Simulation summary

pristine Co(0001), surface Co atom (bonded to H and 9 Co; level with the adsorbate-free surface's top heavy atom; one of 3 alike) beside reacted HBr (split into Br (on Co) and H (on Co)), coverage 1.19 per nm² by PBEsol ΔSCF on r²SCAN+rVV10 geometries (remark: other products may be lower; about the mean of a spin-split line) => Co 2p3/2 BE shift from the substrate signal -0.16 eV